Computed values

r2SCAN+rVV10 predicts that Hf(NMe2)4 adsorbed on GaN(10-10), with one F on each top Ga and one H on each top N (coverage 1.01 × 10¹⁴ cm⁻², molecular state) (remark: at best metastable, as a reacted form is lower in r2SCAN+rVV10) has a surface distortion energy of 1.84 eV, a distortion energy of the adsorbate, E_dist,ads of 1.84 eV, an interaction term of the adsorption energy, with adsorbate and surface in their deformed geometries of -5.36 eV and a nonlocal correlation contribution to the adsorption energy (dispersion) of -1.04 eV.